DFT results

We ran r²SCAN on orthorhombic PdO₂ [Pnnm, No. 58] and found that its volume is 10.4 Å³/atom.